First-principles data

Compound	System	Functional	Remark	Molecular E_ads, negative for exothermic adsorption [eV]
amorphous HfO2 with 6.7×10¹⁴ OH/cm²	dimethylbis(methylcyclopentadienyl)hafnium adsorbed on a full inhibitor layer of acetylacetone (enol) (bound by Hacac + OH* → C5H7O2* + H2O; 3.3 per nm²), 1.19 nm² cell	HSE06-D3(BJ)//r2SCAN+rVV10	not checked against measurements; one patch of a glass that a learned potential made	-0.78
bare TiN(100) surface	Mo(CO)6 adsorbed on a full inhibitor layer of pyrrole (bound by pyrrole → C4H4N* + ½ H2; 3.9 per nm²), less one molecule per cell,, 1.78 nm² cell	rev-vdW-DF2//r2SCAN+rVV10	not checked against measurements; the inhibitors move aside, over an unknown barrier	-0.88
bare W(110)	isopropoxodimethylaluminium adsorbed on a full inhibitor layer of aniline (bound by aniline → C6H6N* + ½ H2; 2.7 per nm²), 1.48 nm² cell	rev-vdW-DF2//r2SCAN+rVV10	not checked against measurements	-1.06
dried amorphous SiO2, with strained, exposed Si and 1.4 free OH per nm²	tricarbonyl(trimethylenemethane)ruthenium adsorbed on a full inhibitor layer of (dimethylamino)trimethylsilane (bound by SiMe3(NMe2) → SiC3H9* + C2H6N*; 0.7 per nm²), 1.45 nm² cell	ωB97M-V//r2SCAN+rVV10	not checked against measurements; one patch of a glass that a learned potential made; the slab has a lower form	-0.80
0.50 ML O/Mo(110) in the (2×1) phase (3-fold hollow sites)	HfCl4 adsorbed on a full inhibitor layer of aniline (bound by aniline → C6H6N* + ½ H2; 3.9 per nm²), less one molecule per cell,, 1.82 nm² cell	optB88-vdW//r2SCAN+rVV10	not checked against measurements; it binds more strongly between the inhibitors	-0.77
clean (0001) facet of Ru	tris(acetylacetonato)ruthenium adsorbed, 1.57 nm² cell	optB88-vdW//r2SCAN+rVV10	not checked against measurements; crowded by its periodic images; the adsorbed molecule has a nearly broken bond	-3.92
Mo native oxide, modeled as a-MoO3 with 4.1 OH/nm²	Mo(C6H6)2 adsorbed, 1.46 nm² cell	optB88-vdW//r2SCAN+rVV10	not checked against measurements; a structure isn't fully relaxed; one patch of a glass that a learned potential made	-2.50
clean (111) facet of Cu	tricarbonyl(trimethylenemethane)ruthenium adsorbed on a full inhibitor layer of thiophene (bound by thiophene → C4H3S* + ½ H2; 4.7 per nm²), 1.48 nm² cell	optB88-vdW//r2SCAN+rVV10	not checked against measurements	-0.61
amorphous WO3 with 4.1 OH per nm² (a model of tungsten's native oxide), carrying the product of O-H* + Ru(C6H6)(chd) → O-Ru(C6H6)(chd·H)*	H2 adsorbed, 1.46 nm² cell	optB88-vdW//r2SCAN+rVV10	not checked against measurements; one patch of a glass that a learned potential made	-0.12